- H2S adsorbed on fluorinated β-Ga2O3(010), with 2.9 terminal F and 8.7 bridging F per nm², coverage 0.73 per nm², intact: r2SCAN+rVV10 (remark: the surface is metastable, as it has a lower form) net Bader charge on the adsorbate 0.26 e, vacuum level shift on adsorption -0.50 eV
- CH3C adsorbed on Mo/Si-terminated tetragonal MoSi2(110): rev-vdW-DF2 net Bader charge on the adsorbate -1.62 e, work function change on adsorption (one adsorbate per 1.25 nm²) -0.12 eV, highest harmonic wavenumber of the adsorbate 2968 cm-1
- Ru(C6H6)(chd) adsorbed on Ru(0001) precovered with 1.3 chd per nm², 1.59 nm² cell, chd: 1,3-cyclohexadiene: rev-vdW-DF2 (remark: the search may have missed a lower arrangement of the layer) net Bader charge on the adsorbate -0.24 e, work function change on adsorption -0.42 eV, highest harmonic wavenumber of the adsorbate 3072 cm-1
- CH2CCH adsorbed on Al/Rh-terminated RhAl(110): rev-vdW-DF2 net Bader charge on the adsorbate -0.98 e, work function change on adsorption (one adsorbate per 1.01 nm²) -0.56 eV, highest harmonic wavenumber of the adsorbate 3101 cm-1
- GeCl4 adsorption complex on clean Ir(111), non-dissociative adsorption, θ = 0.98 nm⁻²: r2SCAN+rVV10 (remark: partly dissociated, with a bond stretched by over 18%; at best metastable, as a reacted form is lower in r2SCAN+rVV10) net Bader charge on the adsorbate -0.53 e, work function change on adsorption 0.11 eV
- ZrCl4 on β-Si3N4(0001) with surface coverages of 6.0 OH/nm² and 6.0 NH/nm², non-dissociative adsorption, θ = 0.67 nm⁻²: r2SCAN+rVV10 (remark: the surface is metastable, as it has a lower form; a bond of the surface opens) net Bader charge on the adsorbate -0.14 e, vacuum level shift on adsorption 0.43 eV
- HNiPr2 adsorption complex on clean Cu(111), non-dissociative adsorption, θ = 1.14 nm⁻²: r2SCAN+rVV10 net Bader charge on the adsorbate 0.03 e, work function change on adsorption -1.43 eV
- AlEt3 adsorbed on bare InP(110), coverage 0.68 per nm², intact: r2SCAN+rVV10 net Bader charge on the adsorbate 0.07 e, vacuum level shift on adsorption -0.04 eV
- SF6 on clean AlN(10-10), non-dissociative adsorption, θ = 1.08 nm⁻²: r2SCAN+rVV10 (remark: at best metastable, as a reacted form is lower in r2SCAN+rVV10) net Bader charge on the adsorbate -0.07 e, vacuum level shift on adsorption -0.67 eV
- NF3 adsorption complex on clean Co(0001), non-dissociative adsorption, θ = 1.19 nm⁻²: r2SCAN+rVV10 (remark: at best metastable, as a reacted form is lower in r2SCAN+rVV10) net Bader charge on the adsorbate -0.17 e, work function change on adsorption -0.24 eV, magnitude of the adsorbate's Hirshfeld spin moment 0.06 μB
- adsorbed Si2H6 on the distorted bare c-TaN(100) surface, non-dissociative adsorption, θ = 0.65 nm⁻²: r2SCAN+rVV10 (remark: distant slab atoms move, so it may depend on the cell's size; the thin slab distorts; the surface is metastable, as it has a lower form; at best metastable, as a reacted form is lower in r2SCAN+rVV10; some Bader basins are ill defined) net Bader charge on the adsorbate 0.09 e
- SiH2SiH2* on Co/Si-terminated CoSi(100) with Si* preadsorbed at 12.8 nm⁻², supercell area of 1.17 nm²: rev-vdW-DF2 (remark: the surface itself rearranges) net Bader charge on the adsorbate 0.05 e, work function change on adsorption 0.14 eV, highest harmonic wavenumber of the adsorbate 2122 cm-1
- SiH4 on alpha-cristobalite SiO2(101) bearing 4.9 surface Si-H bonds per nm², non-dissociative adsorption, θ = 0.61 nm⁻²: r2SCAN+rVV10 net Bader charge on the adsorbate 0.01 e, vacuum level shift on adsorption 0.02 eV
- Mo(NMe2)4 adsorbed on bare W(110), coverage 0.88 per nm², intact: r2SCAN+rVV10 (remark: partly dissociated, with a bond stretched by over 18%; at best metastable, as a reacted form is lower in r2SCAN+rVV10) net Bader charge on the adsorbate -1.05 e, work function change on adsorption -1.95 eV
- AlH(acac) adsorbed on Rh(111), acac: acetylacetonate: rev-vdW-DF2 net Bader charge on the adsorbate 1.00 e, work function change on adsorption (one adsorbate per 1.01 nm²) -1.32 eV, highest harmonic wavenumber of the adsorbate 3120 cm-1
- CH3NCH adsorbed on Si/Ti-terminated C54-TiSi2(131) (axes a < b < c): rev-vdW-DF2 net Bader charge on the adsorbate -1.50 e, work function change on adsorption (one adsorbate per 1.11 nm²) -0.49 eV, highest harmonic wavenumber of the adsorbate 3016 cm-1
- ScHI2 on the Al/Sc-terminated (111) surface of Al3Sc: rev-vdW-DF2 net Bader charge on the adsorbate -0.68 e, work function change on adsorption (one adsorbate per 1.16 nm²) 0.07 eV, highest harmonic wavenumber of the adsorbate 1113 cm-1
- AlCl3 on aminated monoclinic-phase HfO2(001), 3.8 μ₂-NH2 and 3.8 μ₂-OH per nm², non-dissociative adsorption, θ = 0.95 nm⁻²: r2SCAN+rVV10 (remark: the surface is metastable, as it has a lower form) net Bader charge on the adsorbate 0.04 e, vacuum level shift on adsorption 1.34 eV
- CH3N(CH3)CHC(CH3)O adsorbate on Ni-terminated δ-Ni2Si(100) (lattice axes b < a < c): rev-vdW-DF2 net Bader charge on the adsorbate -0.80 e, work function change on adsorption (one adsorbate per 1.05 nm²) -1.01 eV, highest harmonic wavenumber of the adsorbate 3060 cm-1
- BuNH2 adsorbed on 4H-SiC(0001), with one OH on each top Si atom, non-dissociative adsorption, θ = 1.02 nm⁻²: r2SCAN+rVV10 (remark: an idealized termination) net Bader charge on the adsorbate 0.10 e, vacuum level shift on adsorption -0.59 eV
- CH3CO on the Ni/Si-terminated (111) surface of NiSi: rev-vdW-DF2 net Bader charge on the adsorbate -1.86 e, work function change on adsorption (one adsorbate per 1.16 nm²) -0.12 eV, highest harmonic wavenumber of the adsorbate 3010 cm-1
- SiH2Br/Mo(321): rev-vdW-DF2 net Bader charge on the adsorbate -0.66 e, work function change on adsorption (one adsorbate per 1.11 nm²) 0.04 eV, highest harmonic wavenumber of the adsorbate 1403 cm-1
- N2H4 on the bare p(2×2)-reconstructed Si(100) surface with buckled dimers, non-dissociative adsorption, θ = 0.85 nm⁻²: r2SCAN+rVV10 (remark: at best metastable, as a reacted form is lower in r2SCAN+rVV10) net Bader charge on the adsorbate -0.02 e, vacuum level shift on adsorption -0.50 eV
- Ti(OMe)4 adsorbed on bare α-Al2O3(0001), coverage 0.73 per nm², intact: r2SCAN+rVV10 net Bader charge on the adsorbate -0.31 e, vacuum level shift on adsorption -0.77 eV
- CH2CC on Mo/N-terminated β-Mo2N(001): rev-vdW-DF2 (remark: the program warned about an electronic state) net Bader charge on the adsorbate -1.30 e, work function change on adsorption (one adsorbate per 1.08 nm²) 0.10 eV, highest harmonic wavenumber of the adsorbate 3080 cm-1
- H2S adsorbed on GaN(0001), with three Cl for every four top Ga atoms, coverage 0.95 per nm², intact: r2SCAN+rVV10 (remark: the slab has an unscreened polarization field; a bond of the surface opens) net Bader charge on the adsorbate 0.16 e, vacuum level shift on adsorption 0.11 eV
- acetylacetone (enol) adsorbed on bare monoclinic WO3(001), non-dissociative adsorption, θ = 0.92 nm⁻²: r2SCAN+rVV10 net Bader charge on the adsorbate 0.10 e, vacuum level shift on adsorption -1.51 eV
- adsorbed Al(C2H5)3Br on the Al-terminated γ-TiAl(110) surface: rev-vdW-DF2 net Bader charge on the adsorbate -0.90 e, work function change on adsorption (one adsorbate per 1.37 nm²) 0.36 eV, highest harmonic wavenumber of the adsorbate 2999 cm-1
- SiH2Cl2 adsorbed on bare In0.5Ga0.5As(110), coverage 0.69 per nm², intact: r2SCAN+rVV10 (remark: the alloy is an ordered stand-in; at best metastable, as a reacted form is lower in r2SCAN+rVV10) net Bader charge on the adsorbate -0.04 e, vacuum level shift on adsorption -0.11 eV